Relaxed structures from a DFT study of Cr on Si's site at the Si core of the basal 30° Shockley partial in SiC (P63mc)

They can include metastable forms and reference structures, such as a clean host or a free molecule. Learned potentials proposed many of the starting structures, and made any amorphous part.

The defect in the perfect supercell (C448CrSi447, charge +2, net moment 0.9 μB), relaxed in r2SCAN:
896
Lattice="18.6574 -20.1532 -1.5388 18.6574 20.1532 1.5388 0 0 12.3107" pbc="T T T"
Si 17.754 -17.634 0.022
C 17.768 -15.744 0.002
Si 15.987 -15.115 0.001
Si 21.327 -15.115 0.003
C 15.992 -13.23 0.001
C 21.323 -13.23 0
Si 14.213 -12.596 0.001
Si 19.547 -12.597 0.001
Si 24.878 -12.596 0
C 14.215 -10.703 0.001
C 19.546 -10.704 0.001
C 24.877 -10.703 0
Si 10.661 -10.078 0.001
Si 15.992 -10.078 0.001
Si 21.323 -10.079 0.001
Si 26.654 -10.078 0.001
C 10.662 -8.19 0
C 15.992 -8.191 0
C 21.323 -8.191 0
C 26.653 -8.19 0
Si 7.109 -7.559 0
Si 12.439 -7.559 0
Si 17.769 -7.559 0.001
Si 23.1 -7.559 0.001
Si 28.43 -7.559 0.001
C 7.108 -5.664 0
C 12.439 -5.665 0
C 17.769 -5.665 0
C 23.099 -5.665 0
C 28.43 -5.664 0
Si 5.333 -5.042 -0.001
Si 10.662 -5.04 -0.001
Si 15.992 -5.04 -0.001
Si 21.322 -5.04 0
Si 26.652 -5.04 0
Si 31.981 -5.042 0
C 5.332 -3.151 0
C 10.662 -3.152 0
C 15.993 -3.152 0
C 21.323 -3.152 0
C 26.652 -3.152 0
C 31.983 -3.151 0
Si 3.56 -2.523 -0.002
Si 8.887 -2.521 -0.001
Si 14.216 -2.521 -0.001
Si 19.545 -2.521 0
Si 24.875 -2.521 0
Si 30.203 -2.521 0
C 3.56 -0.627 -0.002
C 8.886 -0.626 0
C 14.216 -0.626 0
C 19.546 -0.626 0
C 24.876 -0.626 0
C 30.206 -0.626 0
C 35.51 -0.643 -0.015
Si 10.665 -0.002 0
Si 15.993 -0.002 0
Si 21.323 -0.002 0.001
Si 26.651 -0.002 0.001
C 18.656 -18.263 1.546
Si 20.438 -17.631 1.543
C 15.102 -15.74 1.54
C 20.435 -15.741 1.539
Si 18.659 -15.115 1.543
C 13.326 -13.228 1.54
C 18.657 -13.23 1.539
C 23.989 -13.228 1.539
Si 16.88 -12.596 1.54
Si 22.213 -12.596 1.539
C 11.55 -10.702 1.539
C 16.881 -10.704 1.539
C 22.211 -10.703 1.539
Si 13.327 -10.078 1.54
Si 18.658 -10.078 1.54
Si 23.989 -10.078 1.54
C 7.996 -8.19 1.539
C 13.327 -8.19 1.539
C 18.658 -8.191 1.539
C 23.988 -8.19 1.539
C 29.318 -8.19 1.539
Si 9.774 -7.559 1.539
Si 15.104 -7.559 1.54
Si 20.435 -7.559 1.54
Si 25.765 -7.559 1.539
C 9.773 -5.664 1.539
C 15.104 -5.665 1.539
C 20.434 -5.665 1.539
C 25.764 -5.665 1.539
C 31.095 -5.664 1.539
Si 7.998 -5.041 1.538
Si 13.327 -5.04 1.538
Si 18.657 -5.04 1.538
Si 23.987 -5.04 1.538
Si 29.316 -5.041 1.539
C 7.997 -3.151 1.539
C 13.328 -3.152 1.539
C 18.658 -3.152 1.539
C 23.988 -3.152 1.539
C 29.318 -3.152 1.539
Si 6.223 -2.521 1.539
Si 11.551 -2.521 1.538
Si 16.881 -2.521 1.538
Si 22.21 -2.521 1.538
Si 27.539 -2.521 1.539
Si 32.868 -2.524 1.538
C 6.222 -0.626 1.539
C 11.551 -0.626 1.539
C 16.881 -0.626 1.539
C 22.211 -0.626 1.539
C 27.541 -0.626 1.539
C 32.874 -0.627 1.536
Si 2.697 0.01 1.538
Si 8.002 -0.001 1.539
Si 13.329 -0.002 1.539
Si 18.658 -0.002 1.54
Si 23.987 -0.002 1.54
Si 29.315 -0.001 1.539
C 2.673 1.89 1.542
C 7.998 1.887 1.538
C 13.328 1.887 1.538
C 18.658 1.886 1.539
C 23.987 1.886 1.539
C 29.317 1.886 1.539
C 34.643 1.888 1.541
Si 4.455 2.524 1.54
Si 9.777 2.519 1.539
Si 15.105 2.518 1.539
Si 20.434 2.518 1.539
Si 25.763 2.518 1.539
Si 31.091 2.519 1.54
C 4.445 4.414 1.539
C 9.774 4.413 1.538
C 15.104 4.412 1.539
C 20.434 4.413 1.539
C 25.764 4.412 1.539
C 31.094 4.412 1.54
Si 7.999 5.038 1.538
Si 13.328 5.037 1.538
Si 18.657 5.037 1.538
Si 23.987 5.037 1.538
Si 29.315 5.038 1.539
C 7.997 6.925 1.539
C 13.328 6.925 1.539
C 18.658 6.925 1.539
C 23.988 6.925 1.539
C 29.318 6.925 1.539
Si 11.551 7.556 1.538
Si 16.881 7.556 1.538
Si 22.211 7.556 1.538
Si 27.54 7.557 1.539
C 11.55 9.451 1.539
C 16.881 9.451 1.539
C 22.211 9.451 1.539
C 27.542 9.451 1.539
Si 13.327 10.074 1.54
Si 18.658 10.073 1.539
Si 23.989 10.075 1.54
C 13.326 11.963 1.539
C 18.657 11.964 1.539
C 23.988 11.964 1.539
Si 15.102 12.592 1.539
Si 20.435 12.591 1.539
C 15.103 14.489 1.539
C 20.435 14.489 1.539
Si 18.658 15.099 1.539
C 18.658 17.001 1.54
Si 16.873 17.606 1.54
Cr 18.658 20.119 1.54
C 0.907 -0.615 1.57
Si 34.64 0.009 1.558
Si 17.763 -17.628 3.086
C 17.767 -15.739 3.08
Si 15.989 -15.113 3.079
Si 21.325 -15.115 3.079
C 15.991 -13.228 3.079
C 21.323 -13.229 3.078
Si 14.213 -12.595 3.078
Si 19.547 -12.596 3.078
Si 24.878 -12.596 3.078
C 14.215 -10.703 3.078
C 19.546 -10.703 3.078
C 24.877 -10.703 3.078
Si 10.661 -10.078 3.079
Si 15.992 -10.078 3.079
Si 21.323 -10.078 3.079
Si 26.654 -10.078 3.078
C 10.662 -8.19 3.078
C 15.992 -8.191 3.078
C 21.323 -8.191 3.078
C 26.653 -8.19 3.078
Si 7.109 -7.559 3.078
Si 12.439 -7.559 3.078
Si 17.769 -7.559 3.078
Si 23.1 -7.559 3.078
Si 28.43 -7.559 3.078
C 7.108 -5.664 3.077
C 12.439 -5.665 3.078
C 17.769 -5.665 3.078
C 23.099 -5.665 3.078
C 28.43 -5.664 3.078
Si 5.333 -5.041 3.078
Si 10.662 -5.04 3.077
Si 15.992 -5.04 3.077
Si 21.322 -5.04 3.077
Si 26.652 -5.04 3.077
Si 31.981 -5.042 3.078
C 5.331 -3.151 3.077
C 10.662 -3.152 3.078
C 15.993 -3.152 3.078
C 21.323 -3.152 3.078
C 26.653 -3.152 3.078
C 31.983 -3.151 3.077
Si 3.558 -2.521 3.08
Si 8.887 -2.52 3.077
Si 14.216 -2.521 3.077
Si 19.545 -2.521 3.077
Si 24.875 -2.521 3.077
Si 30.204 -2.521 3.077
C 3.558 -0.625 3.08
C 8.886 -0.626 3.078
C 14.216 -0.626 3.078
C 19.546 -0.626 3.078
C 24.876 -0.626 3.078
C 30.207 -0.626 3.076
C 35.533 -0.627 3.08
Si 5.34 0.001 3.079
Si 10.665 -0.002 3.078
Si 15.993 -0.002 3.078
Si 21.323 -0.002 3.078
Si 26.651 -0.002 3.078
Si 31.979 0 3.081
Si 37.298 0.011 3.102
C 5.334 1.887 3.078
C 10.663 1.887 3.077
C 15.993 1.886 3.077
C 21.322 1.886 3.078
C 26.652 1.886 3.078
C 31.981 1.887 3.078
Si 7.113 2.52 3.078
Si 12.441 2.518 3.078
Si 17.77 2.518 3.078
Si 23.099 2.518 3.078
Si 28.427 2.519 3.078
Si 33.752 2.523 3.084
C 7.109 4.413 3.077
C 12.44 4.412 3.077
C 17.769 4.413 3.078
C 23.099 4.413 3.078
C 28.429 4.412 3.078
Si 5.334 5.039 3.079
Si 10.663 5.037 3.077
Si 15.992 5.037 3.077
Si 21.322 5.037 3.077
Si 26.651 5.037 3.078
Si 31.98 5.039 3.078
C 10.662 6.925 3.078
C 15.993 6.925 3.078
C 21.323 6.925 3.078
C 26.653 6.925 3.078
Si 8.886 7.557 3.077
Si 14.216 7.556 3.077
Si 19.546 7.556 3.077
Si 24.876 7.557 3.078
Si 30.205 7.557 3.078
C 8.885 9.451 3.078
C 14.215 9.451 3.078
C 19.546 9.451 3.078
C 24.876 9.451 3.078
Si 10.662 10.075 3.078
Si 15.992 10.073 3.078
Si 21.323 10.074 3.078
Si 26.654 10.075 3.078
C 15.992 11.963 3.078
C 21.323 11.964 3.078
Si 12.437 12.594 3.078
Si 17.769 12.59 3.079
Si 23.1 12.594 3.078
C 17.768 14.488 3.078
C 23.099 14.491 3.077
Si 15.989 15.105 3.079
Si 21.324 15.109 3.078
C 15.99 16.999 3.08
C 21.323 17.007 3.077
Si 19.548 17.614 3.08
Si 18.652 -20.151 4.616
C 18.657 -18.265 4.618
Si 20.435 -17.632 4.617
C 15.102 -15.739 4.617
C 20.434 -15.74 4.617
Si 18.658 -15.113 4.618
C 13.326 -13.228 4.617
C 18.657 -13.228 4.618
C 23.989 -13.228 4.617
Si 16.88 -12.595 4.617
Si 22.213 -12.596 4.617
C 11.55 -10.702 4.617
C 16.881 -10.703 4.617
C 22.211 -10.703 4.617
Si 13.326 -10.078 4.617
Si 18.658 -10.078 4.618
Si 23.989 -10.078 4.617
C 7.996 -8.189 4.616
C 13.327 -8.19 4.617
C 18.658 -8.191 4.617
C 23.988 -8.19 4.617
C 29.318 -8.19 4.617
Si 9.774 -7.559 4.617
Si 15.104 -7.559 4.617
Si 20.435 -7.559 4.617
Si 25.765 -7.559 4.617
C 9.773 -5.664 4.616
C 15.104 -5.665 4.617
C 20.434 -5.665 4.617
C 25.764 -5.665 4.617
C 31.095 -5.664 4.617
Si 7.998 -5.041 4.616
Si 13.327 -5.04 4.616
Si 18.657 -5.041 4.616
Si 23.987 -5.04 4.616
Si 29.316 -5.041 4.616
C 7.997 -3.152 4.616
C 13.328 -3.152 4.616
C 18.658 -3.152 4.617
C 23.988 -3.152 4.617
C 29.318 -3.152 4.616
Si 6.222 -2.521 4.617
Si 11.551 -2.521 4.616
Si 16.881 -2.521 4.616
Si 22.21 -2.521 4.616
Si 27.54 -2.521 4.616
Si 32.869 -2.522 4.617
C 0.889 -0.625 4.62
C 6.221 -0.626 4.617
C 11.551 -0.626 4.616
C 16.881 -0.626 4.617
C 22.211 -0.626 4.617
C 27.541 -0.626 4.616
C 32.869 -0.626 4.617
Si 2.669 0.001 4.619
Si 8 -0.001 4.617
Si 13.329 -0.002 4.617
Si 18.658 -0.002 4.617
Si 23.987 -0.002 4.617
Si 29.315 -0.001 4.617
Si 34.64 0.001 4.622
C 2.666 1.887 4.617
C 7.998 1.887 4.617
C 13.328 1.886 4.616
C 18.658 1.886 4.616
C 23.987 1.886 4.617
C 29.316 1.887 4.617
C 34.647 1.888 4.618
Si 4.446 2.52 4.617
Si 9.776 2.519 4.617
Si 15.105 2.518 4.617
Si 20.434 2.518 4.617
Si 25.763 2.518 4.617
Si 31.09 2.52 4.618
C 4.443 4.413 4.616
C 9.774 4.412 4.616
C 15.104 4.412 4.616
C 20.434 4.413 4.616
C 25.764 4.412 4.617
C 31.094 4.413 4.617
Si 7.999 5.037 4.616
Si 13.328 5.037 4.616
Si 18.657 5.037 4.616
Si 23.987 5.037 4.616
Si 29.316 5.038 4.617
C 7.997 6.925 4.617
C 13.328 6.925 4.617
C 18.658 6.925 4.617
C 23.988 6.925 4.617
C 29.318 6.925 4.617
Si 11.551 7.556 4.616
Si 16.881 7.556 4.616
Si 22.211 7.556 4.616
Si 27.54 7.557 4.617
C 11.55 9.451 4.617
C 16.881 9.451 4.617
C 22.211 9.451 4.617
C 27.542 9.451 4.617
Si 13.327 10.074 4.617
Si 18.658 10.073 4.617
Si 23.989 10.075 4.617
C 13.326 11.963 4.617
C 18.658 11.964 4.617
C 23.988 11.964 4.616
Si 15.102 12.592 4.617
Si 20.435 12.593 4.617
C 15.102 14.489 4.617
C 20.434 14.491 4.616
Si 18.658 15.108 4.616
C 18.656 17.007 4.616
Si 16.876 17.63 4.619
Si 17.764 -17.628 6.151
C 17.768 -15.739 6.156
Si 15.99 -15.113 6.155
Si 21.326 -15.115 6.154
C 15.991 -13.228 6.156
C 21.323 -13.229 6.156
Si 14.213 -12.595 6.155
Si 19.546 -12.597 6.156
Si 24.878 -12.596 6.155
C 14.215 -10.703 6.156
C 19.546 -10.704 6.157
C 24.877 -10.703 6.156
Si 10.661 -10.078 6.156
Si 15.992 -10.078 6.157
Si 21.323 -10.079 6.156
Si 26.654 -10.078 6.156
C 10.662 -8.19 6.155
C 15.992 -8.191 6.156
C 21.323 -8.191 6.156
C 26.653 -8.19 6.155
Si 7.109 -7.559 6.156
Si 12.439 -7.559 6.156
Si 17.769 -7.559 6.156
Si 23.1 -7.559 6.156
Si 28.43 -7.559 6.156
C 7.108 -5.664 6.155
C 12.439 -5.665 6.155
C 17.769 -5.665 6.155
C 23.099 -5.665 6.155
C 28.43 -5.664 6.155
Si 5.332 -5.041 6.155
Si 10.662 -5.04 6.155
Si 15.992 -5.041 6.155
Si 21.322 -5.04 6.155
Si 26.652 -5.04 6.155
Si 31.982 -5.041 6.155
C 5.331 -3.151 6.155
C 10.662 -3.152 6.155
C 15.993 -3.152 6.155
C 21.323 -3.152 6.155
C 26.653 -3.152 6.155
C 31.983 -3.152 6.155
Si 3.557 -2.521 6.155
Si 8.886 -2.521 6.155
Si 14.216 -2.521 6.155
Si 19.545 -2.521 6.155
Si 24.875 -2.521 6.155
Si 30.204 -2.521 6.155
C 3.554 -0.626 6.155
C 8.885 -0.626 6.155
C 14.216 -0.626 6.155
C 19.546 -0.626 6.156
C 24.876 -0.626 6.155
C 30.205 -0.626 6.155
C 35.536 -0.625 6.154
Si 5.334 -0.001 6.155
Si 10.664 -0.002 6.156
Si 15.993 -0.002 6.156
Si 21.323 -0.002 6.156
Si 26.651 -0.002 6.156
Si 31.977 -0.001 6.155
C 5.332 1.887 6.155
C 10.663 1.886 6.155
C 15.993 1.886 6.155
C 21.322 1.886 6.155
C 26.652 1.886 6.156
C 31.981 1.887 6.155
Si 7.111 2.519 6.155
Si 12.441 2.518 6.155
Si 17.77 2.518 6.156
Si 23.099 2.518 6.156
Si 28.427 2.519 6.156
Si 33.755 2.522 6.156
C 7.109 4.412 6.155
C 12.439 4.412 6.155
C 17.769 4.413 6.155
C 23.099 4.412 6.155
C 28.429 4.413 6.156
Si 5.334 5.038 6.155
Si 10.663 5.037 6.155
Si 15.992 5.037 6.155
Si 21.322 5.037 6.155
Si 26.651 5.037 6.155
Si 31.98 5.039 6.156
C 10.662 6.925 6.155
C 15.993 6.925 6.155
C 21.323 6.925 6.155
C 26.653 6.925 6.156
Si 8.886 7.557 6.155
Si 14.216 7.556 6.155
Si 19.546 7.556 6.155
Si 24.876 7.557 6.155
Si 30.205 7.557 6.155
C 8.885 9.451 6.155
C 14.216 9.451 6.155
C 19.546 9.451 6.155
C 24.876 9.451 6.155
Si 10.662 10.075 6.156
Si 15.992 10.074 6.156
Si 21.323 10.074 6.156
Si 26.654 10.075 6.156
C 15.992 11.964 6.155
C 21.323 11.964 6.155
Si 12.437 12.594 6.156
Si 17.769 12.593 6.155
Si 23.101 12.594 6.156
C 17.769 14.491 6.155
C 23.1 14.49 6.155
Si 15.99 15.111 6.156
Si 21.324 15.112 6.156
C 15.991 17.002 6.156
C 21.323 17.003 6.155
Si 19.548 17.632 6.158
C 18.657 -18.264 7.692
Si 20.438 -17.632 7.69
C 15.103 -15.74 7.695
C 20.436 -15.742 7.694
Si 18.66 -15.117 7.694
C 13.326 -13.228 7.695
C 18.657 -13.232 7.697
C 23.989 -13.228 7.694
Si 16.88 -12.597 7.695
Si 22.213 -12.596 7.694
C 11.55 -10.702 7.695
C 16.881 -10.704 7.695
C 22.211 -10.704 7.695
Si 13.327 -10.078 7.695
Si 18.658 -10.079 7.696
Si 23.989 -10.078 7.695
C 7.996 -8.19 7.694
C 13.327 -8.191 7.694
C 18.658 -8.191 7.695
C 23.988 -8.191 7.694
C 29.319 -8.19 7.694
Si 9.774 -7.559 7.695
Si 15.104 -7.559 7.695
Si 20.435 -7.559 7.695
Si 25.765 -7.559 7.695
C 9.773 -5.664 7.694
C 15.104 -5.665 7.694
C 20.434 -5.665 7.694
C 25.764 -5.665 7.694
C 31.095 -5.664 7.694
Si 7.997 -5.041 7.693
Si 13.327 -5.04 7.694
Si 18.657 -5.041 7.694
Si 23.987 -5.04 7.694
Si 29.316 -5.041 7.694
C 7.997 -3.151 7.694
C 13.328 -3.152 7.694
C 18.658 -3.152 7.694
C 23.988 -3.152 7.694
C 29.318 -3.152 7.694
Si 6.222 -2.521 7.693
Si 11.551 -2.521 7.694
Si 16.881 -2.521 7.694
Si 22.21 -2.521 7.694
Si 27.539 -2.521 7.694
Si 32.869 -2.521 7.693
C 0.888 -0.626 7.69
C 6.218 -0.626 7.694
C 11.551 -0.626 7.694
C 16.881 -0.626 7.694
C 22.211 -0.626 7.694
C 27.54 -0.626 7.694
C 32.869 -0.626 7.693
Si 2.667 0 7.691
Si 8 -0.001 7.694
Si 13.329 -0.002 7.694
Si 18.658 -0.002 7.695
Si 23.987 -0.002 7.695
Si 29.314 -0.001 7.694
Si 34.64 0.001 7.686
C 2.666 1.887 7.694
C 7.998 1.886 7.693
C 13.328 1.886 7.694
C 18.658 1.886 7.694
C 23.987 1.886 7.694
C 29.317 1.887 7.694
C 34.647 1.888 7.694
Si 4.446 2.52 7.693
Si 9.776 2.518 7.694
Si 15.105 2.518 7.694
Si 20.434 2.518 7.695
Si 25.763 2.518 7.695
Si 31.091 2.52 7.694
C 4.443 4.412 7.694
C 9.774 4.412 7.694
C 15.104 4.412 7.694
C 20.434 4.413 7.694
C 25.764 4.412 7.694
C 31.094 4.413 7.695
Si 7.999 5.037 7.693
Si 13.328 5.037 7.693
Si 18.657 5.037 7.693
Si 23.987 5.037 7.694
Si 29.316 5.038 7.694
C 7.997 6.925 7.694
C 13.328 6.925 7.694
C 18.658 6.925 7.694
C 23.988 6.925 7.694
C 29.318 6.925 7.695
Si 11.551 7.556 7.694
Si 16.881 7.556 7.694
Si 22.211 7.556 7.694
Si 27.54 7.557 7.694
C 11.55 9.451 7.694
C 16.881 9.451 7.694
C 22.211 9.451 7.694
C 27.542 9.451 7.694
Si 13.327 10.074 7.695
Si 18.658 10.074 7.695
Si 23.989 10.075 7.695
C 13.326 11.964 7.694
C 18.657 11.964 7.694
C 23.988 11.964 7.694
Si 15.103 12.593 7.694
Si 20.435 12.593 7.694
C 15.103 14.489 7.694
C 20.434 14.49 7.694
Si 18.658 15.111 7.694
C 18.657 17.002 7.694
Si 16.879 17.631 7.694
Si 17.758 -17.642 9.218
C 17.771 -15.751 9.238
Si 15.988 -15.118 9.235
Si 21.327 -15.115 9.231
C 15.994 -13.232 9.234
C 21.323 -13.23 9.234
Si 14.214 -12.597 9.233
Si 19.547 -12.597 9.234
Si 24.878 -12.596 9.232
C 14.216 -10.704 9.234
C 19.546 -10.705 9.234
C 24.877 -10.703 9.233
Si 10.661 -10.078 9.234
Si 15.992 -10.079 9.234
Si 21.323 -10.079 9.234
Si 26.654 -10.078 9.234
C 10.662 -8.19 9.233
C 15.992 -8.191 9.233
C 21.323 -8.191 9.233
C 26.653 -8.19 9.233
Si 7.109 -7.559 9.233
Si 12.439 -7.559 9.234
Si 17.769 -7.559 9.234
Si 23.1 -7.559 9.234
Si 28.43 -7.559 9.233
C 7.108 -5.664 9.233
C 12.439 -5.665 9.233
C 17.769 -5.665 9.233
C 23.099 -5.665 9.233
C 28.43 -5.664 9.233
Si 5.333 -5.042 9.232
Si 10.662 -5.04 9.232
Si 15.992 -5.041 9.232
Si 21.322 -5.04 9.232
Si 26.652 -5.04 9.233
Si 31.981 -5.042 9.232
C 5.331 -3.151 9.233
C 10.662 -3.152 9.233
C 15.993 -3.152 9.233
C 21.323 -3.152 9.233
C 26.652 -3.152 9.233
C 31.983 -3.152 9.233
Si 3.557 -2.524 9.231
Si 8.887 -2.521 9.232
Si 14.216 -2.521 9.232
Si 19.545 -2.521 9.233
Si 24.875 -2.521 9.233
Si 30.204 -2.521 9.233
C 3.551 -0.627 9.233
C 8.886 -0.626 9.232
C 14.216 -0.626 9.233
C 19.546 -0.626 9.233
C 24.875 -0.626 9.233
C 30.205 -0.626 9.233
C 35.533 -0.626 9.226
Si 5.338 0 9.233
Si 10.665 -0.002 9.233
Si 15.993 -0.002 9.233
Si 21.323 -0.002 9.234
Si 26.651 -0.002 9.234
Si 31.976 0 9.228
Si 37.3 0.01 9.209
C 5.333 1.887 9.232
C 10.663 1.887 9.232
C 15.993 1.886 9.233
C 21.322 1.886 9.233
C 26.652 1.886 9.233
C 31.982 1.887 9.233
Si 7.113 2.519 9.232
Si 12.441 2.518 9.233
Si 17.77 2.518 9.233
Si 23.099 2.518 9.234
Si 28.427 2.519 9.234
Si 33.753 2.524 9.228
C 7.109 4.412 9.232
C 12.44 4.412 9.233
C 17.769 4.413 9.233
C 23.099 4.413 9.233
C 28.429 4.412 9.233
Si 5.334 5.038 9.231
Si 10.663 5.037 9.232
Si 15.992 5.037 9.232
Si 21.322 5.037 9.232
Si 26.651 5.037 9.233
Si 31.98 5.039 9.233
C 10.662 6.925 9.233
C 15.993 6.925 9.233
C 21.323 6.925 9.233
C 26.653 6.925 9.233
Si 8.886 7.557 9.232
Si 14.216 7.556 9.232
Si 19.546 7.556 9.232
Si 24.876 7.557 9.233
Si 30.205 7.557 9.233
C 8.885 9.451 9.233
C 14.216 9.451 9.233
C 19.546 9.451 9.233
C 24.876 9.451 9.233
Si 10.662 10.075 9.234
Si 15.992 10.074 9.234
Si 21.323 10.074 9.233
Si 26.654 10.075 9.234
C 15.992 11.964 9.233
C 21.323 11.964 9.233
Si 12.437 12.594 9.233
Si 17.769 12.592 9.233
Si 23.101 12.594 9.233
C 17.768 14.49 9.232
C 23.1 14.49 9.233
Si 15.99 15.111 9.232
Si 21.324 15.111 9.232
C 15.991 17.002 9.233
C 21.323 17.002 9.233
Si 19.547 17.63 9.23
C 0.889 -0.643 10.741
Si 34.633 0.01 10.747
C 18.668 -18.274 10.791
Si 20.461 -17.634 10.771
C 15.102 -15.742 10.774
C 20.436 -15.744 10.773
Si 18.659 -15.117 10.775
C 13.326 -13.229 10.773
C 18.658 -13.233 10.773
C 23.989 -13.228 10.772
Si 16.88 -12.597 10.773
Si 22.213 -12.596 10.772
C 11.55 -10.703 10.772
C 16.881 -10.705 10.773
C 22.212 -10.704 10.772
Si 13.327 -10.079 10.773
Si 18.658 -10.079 10.773
Si 23.989 -10.078 10.773
C 7.996 -8.19 10.772
C 13.327 -8.191 10.772
C 18.658 -8.191 10.772
C 23.988 -8.191 10.772
C 29.318 -8.19 10.772
Si 9.774 -7.559 10.772
Si 15.104 -7.559 10.773
Si 20.435 -7.559 10.773
Si 25.765 -7.559 10.772
C 9.773 -5.664 10.772
C 15.104 -5.665 10.772
C 20.434 -5.665 10.772
C 25.764 -5.665 10.772
C 31.095 -5.664 10.772
Si 7.998 -5.041 10.771
Si 13.327 -5.04 10.771
Si 18.657 -5.041 10.771
Si 23.987 -5.04 10.771
Si 29.316 -5.041 10.772
C 7.997 -3.152 10.771
C 13.328 -3.152 10.772
C 18.658 -3.152 10.772
C 23.988 -3.152 10.772
C 29.318 -3.152 10.772
Si 6.223 -2.521 10.77
Si 11.551 -2.521 10.771
Si 16.881 -2.521 10.771
Si 22.21 -2.521 10.771
Si 27.539 -2.521 10.772
Si 32.867 -2.523 10.771
C 6.222 -0.626 10.77
C 11.551 -0.626 10.771
C 16.881 -0.626 10.772
C 22.211 -0.626 10.772
C 27.541 -0.626 10.772
C 32.867 -0.626 10.769
Si 2.688 0.009 10.775
Si 8.002 -0.001 10.771
Si 13.329 -0.002 10.772
Si 18.658 -0.002 10.773
Si 23.987 -0.002 10.773
Si 29.315 -0.001 10.772
C 2.671 1.887 10.768
C 7.998 1.887 10.771
C 13.328 1.887 10.771
C 18.658 1.886 10.772
C 23.987 1.886 10.772
C 29.317 1.886 10.772
C 34.645 1.889 10.771
Si 4.454 2.522 10.77
Si 9.777 2.519 10.771
Si 15.105 2.518 10.772
Si 20.434 2.518 10.772
Si 25.763 2.518 10.773
Si 31.091 2.52 10.772
C 4.444 4.413 10.771
C 9.774 4.413 10.771
C 15.104 4.412 10.771
C 20.434 4.413 10.772
C 25.764 4.412 10.772
C 31.094 4.412 10.772
Si 7.999 5.038 10.771
Si 13.328 5.037 10.771
Si 18.657 5.037 10.771
Si 23.987 5.037 10.771
Si 29.315 5.038 10.772
C 7.997 6.925 10.772
C 13.328 6.925 10.772
C 18.658 6.925 10.772
C 23.988 6.925 10.772
C 29.318 6.925 10.772
Si 11.551 7.556 10.771
Si 16.881 7.556 10.771
Si 22.211 7.556 10.771
Si 27.54 7.557 10.772
C 11.55 9.451 10.772
C 16.881 9.451 10.772
C 22.211 9.451 10.772
C 27.542 9.451 10.772
Si 13.327 10.074 10.772
Si 18.658 10.073 10.772
Si 23.989 10.074 10.772
C 13.326 11.963 10.772
C 18.657 11.964 10.771
C 23.988 11.964 10.771
Si 15.103 12.592 10.772
Si 20.435 12.592 10.772
C 15.103 14.489 10.771
C 20.434 14.489 10.771
Si 18.657 15.106 10.77
C 18.656 17.002 10.77
Si 16.878 17.63 10.769
Si 5.344 0 12.309
Si 31.978 0 12.309
C 5.334 1.887 12.31
C 10.663 1.887 12.31
C 15.993 1.886 12.31
C 21.322 1.886 12.311
C 26.652 1.886 12.311
C 31.982 1.886 12.311
Si 7.114 2.52 12.31
Si 12.441 2.518 12.311
Si 17.77 2.518 12.311
Si 23.099 2.518 12.311
Si 28.427 2.519 12.311
Si 33.753 2.521 12.312
C 7.109 4.413 12.31
C 12.44 4.412 12.31
C 17.769 4.413 12.31
C 23.099 4.413 12.311
C 28.429 4.412 12.311
Si 5.335 5.039 12.31
Si 10.663 5.037 12.31
Si 15.993 5.036 12.31
Si 21.322 5.037 12.31
Si 26.651 5.037 12.311
Si 31.979 5.038 12.311
C 10.662 6.925 12.311
C 15.993 6.925 12.311
C 21.323 6.925 12.311
C 26.653 6.925 12.311
Si 8.886 7.557 12.31
Si 14.216 7.556 12.31
Si 19.546 7.556 12.31
Si 24.876 7.557 12.31
Si 30.205 7.557 12.311
C 8.885 9.451 12.311
C 14.215 9.451 12.311
C 19.546 9.451 12.311
C 24.876 9.451 12.311
Si 10.662 10.075 12.311
Si 15.992 10.073 12.311
Si 21.323 10.074 12.311
Si 26.654 10.075 12.311
C 15.992 11.963 12.311
C 21.323 11.964 12.31
Si 12.437 12.594 12.311
Si 17.768 12.591 12.31
Si 23.101 12.593 12.311
C 17.768 14.489 12.31
C 23.101 14.489 12.31
Si 15.989 15.106 12.31
Si 21.326 15.106 12.309
C 15.99 17.001 12.309
C 21.326 16.999 12.311
Si 19.551 17.606 12.306
